Calculated properties

r2SCAN run on Cd3GeS3Te [Amm2] finished: calculated E_gap = 1.1 eV
LMBJ run on CdHgZn2Te4 [Pm] finished: calculated E_gap = 1.5 eV
HSE06 run on Rb2MgCdF6 [Fm-3m], under biaxial strain of +2% in the (001) plane, other dimensions fixed finished: effective mass of electrons = 0.53 m_0
PBEsol run on Ta2Zn [Fmmm] finished: V/N = 16 Å3/atom
MACE-MPA-0 (machine-learned potential) run on UPt2P2 [P4/nmm] (remark: without LO-TO splitting) finished: top zone-centre optical mode = 318 cm^-1
r2SCAN run on Al5P2As3 [I-4m2] finished: V/N = 22 Å3/atom
PET-OMat-S (machine-learned potential) run on ThSi2-type yttrium disilicide [I4_1/amd] finished: compression modulus = 82 GPa
r2SCAN+rVV10 run on C11b Cr2Al, uniaxial strain ∥ [100]: +1% finished: calculated E_gap = 0.0 eV